Computed values

| Crystal | System | Functional | Bader partial charge q on one hafnium atom lying 3.2 Å from the defect center [e] | Bader partial charge q on one oxygen atom lying 3.2 Å from the defect center [e] | Bader partial charge q on one hafnium atom lying 3.4 Å from the defect center [e] | Bader partial charge q on one oxygen atom lying 3.5 Å from the defect center [e] | Bader partial charge q on one hafnium atom lying 3.7 Å from the defect center [e] | Bader partial charge q on one oxygen atom lying 5.4 Å from the defect center [e] |
|---|---|---|---|---|---|---|---|---|
| m-hafnia | nearest-neighbor In_Hf–Cu_i pair, charge state 0 | r2SCAN | 2.65 | -1.35 | 2.63 | -1.37 | 2.61 | -1.35 |